DFT results

FeNaRb2Br6 in #225 by M06-SX (remark: not the ground state; doubtful: the result may have an error that comes from the set-up or the analysis) -> electron band mass 1.28 mₑ
PNO2Br6 in #12 by HSE12 (remark: doubtful) -> electron band mass 6.38 mₑ
HgZn2S2Te in #119 by DFT (r2SCAN) -> electron band mass 0.11 mₑ
Al2S3 in Imm2 by WC -> electron band mass 0.42 mₑ
SnCd2Se3S in #8, under uniaxial strain of +3.6% in the [001] direction, other dimensions fixed by DFT (PBEsol) -> electron band mass 0.15 mₑ
BaGe3O4 in #190 by hybrid DFT (HSE06) -> electron band mass 0.51 mₑ
MgSc2GeO6 in R3 by hybrid DFT (HSE06) -> electron band mass 0.69 mₑ
Ga2Se2Te in #109, under biaxial strain of -1% in the (100) plane by DFT (PBEsol) (remark: doubtful) -> electron band mass 0.34 mₑ